DFT results

| Crystal | Symmetry | System | Theory | Result |
|---|---|---|---|---|
| Ta2RuPt(001) surface | C2/m, no. 12 | 14.5 Å film | BEEF-vdW | near-Fermi-level density of states (DOS, window half-width ≈ 0.2 eV) 0.857 states/eV per atom |
| HgZn2Te3 | Cc, no. 9 | - | MACE-MPA-0 (machine-learned potential) | ΔEf -0.39 eV/atom |